DFT results

* anatase (titanium(IV) oxide), at 4.5 GPa: DFT (PBE) enthalpy difference with respect to the Fd-3m structure -379.9 meV atom⁻¹